Computed values

| formula | space group | case | theory | formation enthalpy [eV per atom] |
|---|---|---|---|---|
| Li3FeSiO5 | No. 1 | - | PBE+U | -2.33 |
| K4CrMoO8 | P21/m | - | DFT-r2SCAN | -2.21 |
| RaBaSiS4 | No. 62 | - | r2SCAN+rVV10 | -1.90 |
| FeRhAs | No. 62 | - | DFT-PBE | -0.17 |
| YZnAlSi2 | No. 156 | - | DFT-r2SCAN | -0.42 |
| La10Bi5I2 | Cm | - | DFT-r2SCAN | -1.07 |
| Ti2MnRh5B2 | No. 127 | - | DFT-PBEsol | -0.61 |
| VTc(SO4)3 | No. 146 | - | DFT-r2SCAN | -1.57 |
| UTa5Ga4 | No. 83 | - | DFT-r2SCAN | -0.16 |
| MgTi2S4 | No. 160 | - | r2SCAN+rVV10 | -1.59 |
| LaPt4Si2 | No. 65 | nonmagnetic calculation | DFT-PBE | -0.84 |
| M-yttrium niobate | - | - | DFT-r2SCAN | -3.46 |
| Gd7FeI12 | No. 148 | - | r2SCAN+rVV10 | -1.37 |
| LuScO3 (lutetium scandate) | No. 62 | - | DFT-r2SCAN | -3.82 |
| PBr2Cl | No. 2 | - | r2SCAN+D4 | -0.55 |
| NaMn2F6 | C2/m | - | DFT-PBE | -2.48 |
| Cs2TlFeCl6 | Fm-3m | - | r2SCAN+rVV10 | -1.71 |
| Cr4SiB4 | No. 71 | - | DFT-PBE | -0.47 |
| Na2Nb4O11 | No. 1 | - | r2SCANh | -2.80 |
| NiAlGe | No. 216 | - | DFT-r2SCAN | -0.42 |
| ThCrAsN | No. 129 | - | DFT-r2SCAN | -1.28 |
| PbMnF6 | No. 148 | - | DFT-HSE06 | -2.48 |
| MgNb2Si2 | P4/mbm | no spin | DFT-r2SCAN | -0.47 |
| Nd2MoO4(SeO3)2 | P-1 | - | DFT-r2SCAN | -2.28 |